Simulation summary

CaBa$_{2}$Ge$_{2}$N$_{2}$ (space group P2$_{1}$/m) was studied in linear response in r²SCAN, where its electron-phonon coupling λ equals 0.22.